Simulation summary

acetylacetone (enol) adsorbed on bare θ-TaN(0001), ending in Ta, not dissociated, surface concentration 1.12E14 cm-2 | rev-vdW-DF2 (remark: the surface is metastable, as it has a lower form) | minimum C-Ta distance between adsorbate C and surface Ta: 2.18 Å